Simulation summary

Q: What does r²SCAN+rVV10 with HSE06 band edges give for Fm-3m Mg2Sn(111) on F-43m InP(110)?
A: The valence band offset of the film with respect to the substrate is 1.15 eV and the conduction band offset of the film with respect to the substrate is -0.192 eV.

Task: estimate the r²SCAN+rVV10 with HSE06 band edges result for NaF (100) on a polar orthorhombic ZrO2 (100) substrate.
Answer: valence band offset of the film with respect to the substrate -2.51 eV and conduction band offset of the film with respect to the substrate 0.822 eV

Q: What does r²SCAN+rVV10 with HSE06 band edges give for AlInP2 (100) [zincblende (110)] on a CuGaS2 (101) substrate?
A: The valence band offset of the film with respect to the substrate is -0.0288 eV and the conduction band offset of the film with respect to the substrate is -0.0257 eV.

Q: What does r²SCAN+rVV10 with HSE06 band edges give for KPrO2 (10-14) on a cubic ZnS (110) substrate (remark: 4f levels left out)?
A: The valence band offset of the film with respect to the substrate is -0.901 eV and the conduction band offset of the film with respect to the substrate is 0.719 eV.

Task: estimate the r²SCAN+rVV10 with HSE06 band edges result for Pnma Sb2Se3(101) on Pm-3m BaSnO3(100), fit 2.
Answer: valence band offset of the film with respect to the substrate 2.04 eV and conduction band offset of the film with respect to the substrate 0.798 eV

Q: What does r²SCAN+rVV10 with HSE06 band edges give for P4/nmm LaOF(001) on Fd-3m ZnCr2O4(100)?
A: The valence band offset of the film with respect to the substrate is -0.612 eV and the conduction band offset of the film with respect to the substrate is 1.53 eV.

Q: What does r²SCAN+rVV10 with HSE06 band edges give for CaO (100) on an In2Ge2O7 (010) substrate?
A: The valence band offset of the film with respect to the substrate is 1.34 eV and the conduction band offset of the film with respect to the substrate is 2.78 eV.

Task: estimate the r²SCAN+rVV10 with HSE06 band edges result for GaP (100) on a t-HfO2 (001) substrate.
Answer: valence band offset of the film with respect to the substrate 4.07 eV and conduction band offset of the film with respect to the substrate -0.0173 eV